When the aqueous cleavage of the Sn-O bond of Sn(OH)3-OSn(OH)3 (a cluster model of SnO2) by HF (no further explicit waters, etchant at 1 mol/L, a path on which the metal first binds the new group) is calculated with PBE0-D3(BJ)/SMD//B3LYP-D4 (remark: this method missed its lab check; the metal has fewer neighbors than in many solids, so may react far more easily than its film; the metal may hold too few waters; ωB97M-V's barriers on metals are below measured ones; forms with a further bridge, which can be much lower, were left out), the Gibbs free energy of activation ΔG‡ at 25 °C for the greatest climb from the reactants or any previously reached minimum is 59.8 kJ/mol and the log10 of the pseudo-first-order Eyring rate constant per bond in s⁻¹ at 25 °C and 1 mol/L etchant is 2.3.
When the aqueous reaction between the OH⁻ anion and Si(OH)3-CH2SiH3 (a cluster analogue of SiC or SiCO) that breaks the Si–C linkage (6 extra explicit H2O, [etchant] = 1 M, associative pathway) is calculated with LC-ωPBE-D3(BJ)/SMD//B3LYP-D4 (remark: this method missed its lab check; B3LYP-D4 and ωB97M-V disagree, so the saddle may be misplaced), the Gibbs free energy of activation ΔG‡ at 25 °C for the greatest climb from the reactants or any previously reached minimum is 124.5 kJ/mol and the log10 of the pseudo-first-order Eyring rate constant per bond in s⁻¹ at 25 °C and 1 mol/L etchant is -9.0.
When the aqueous cleavage of the Ge-O bond of Ge(OH)3-OSi(OH)3 (a cluster model of SiGe's oxide) by H2O2 (keeping its O-O bond) (3 further explicit waters, etchant at 1 mol/L, associative path) is calculated with PBE0-D3(BJ)/SMD//B3LYP-D4 (remark: this method missed its lab check), the Gibbs free energy of activation ΔG‡ at 25 °C for the greatest climb from the reactants or any previously reached minimum is 53.6 kJ/mol and the log10 of the pseudo-first-order Eyring rate constant per bond in s⁻¹ at 25 °C and 1 mol/L etchant is 3.4.
We ran r2SCAN-D4/SMD//B3LYP-D4 on the aqueous cleavage of the Si-N bond of Si(OH)3-NHSi(OH)3 (a cluster model of silicon nitride) by water (helped by H3PO4) (3 further explicit waters, etchant at 1 mol/L, associative path) (remark: this method missed its lab check; ωB97M-V's Si-N barriers are far below those from measured etch rates) and found that its Gibbs free energy of activation ΔG‡ at 25 °C for the greatest climb from the reactants or any previously reached minimum is 35.9 kJ/mol and its log10 of the pseudo-first-order Eyring rate constant per bond in s⁻¹ at 25 °C and 1 mol/L etchant is 6.5.
When the aqueous oxidation of the Si-H bond of Si(OSiH3)(SiH3)2-H (a cluster model of silicon's native oxide) by peracetic acid (3 additional explicit water molecules, 1 M etchant, single-step oxidation, alternative to the lowest pathway found) is calculated with LC-ωPBE-D3(BJ)/SMD//B3LYP-D4 (remark: this method missed its lab check), the Gibbs free energy of activation ΔG‡ at 25 °C for the greatest climb from the reactants or any previously reached minimum is 160.3 kJ/mol.
When the aqueous cleavage of the Ge-O bond of GeCl3-OGeH3 (a cluster model of GeO2) by HCl (3 further explicit waters, etchant at 1 mol/L, its parts already together, an alternative to the lowest path found, associative path) is calculated with ωB97M-V/SMD//B3LYP-D4 (remark: this method missed its lab check), the Gibbs free energy of activation ΔG‡ at 25 °C for the greatest climb from the reactants or any previously reached minimum is 54.6 kJ/mol.
We ran r2SCAN-D4/SMD//B3LYP-D4 on the H3PO4-aided aqueous reaction of water with the SiCN model cluster Si(NH2)3-N(CH3)2 that breaks the Si–N bond (3 extra explicit H2O, [etchant] = 1 M, associative pathway) (remark: this method missed its lab check; probably overstates the barrier, as another protonated group would leave first; ωB97M-V's Si-N barriers are far below those from measured etch rates) and found that its activation free energy at 25 °C (largest rise from the reactants or any earlier minimum, on or off the pathway) is 81.6 kJ/mol and its log10 of the pseudo-first-order Eyring rate constant per bond in s⁻¹ at 25 °C and 1 mol/L etchant is -1.5.
We ran r2SCAN-D4/SMD//B3LYP-D4 on the rupture of the Si–Si bond in Si(SiH3)(OH)2-SiH3 (a cluster representing silicon) by hydrolysis in aqueous medium with H3PO4 as promoter (3 extra explicit H2O, [etchant] = 1 M, direct route, no adduct) (remark: this method missed its lab check) and found that its Gibbs free energy of activation ΔG‡ at 25 °C for the greatest climb from the reactants or any previously reached minimum is 87.4 kJ/mol and its log10 of the pseudo-first-order Eyring rate constant per bond in s⁻¹ at 25 °C and 1 mol/L etchant is -2.5.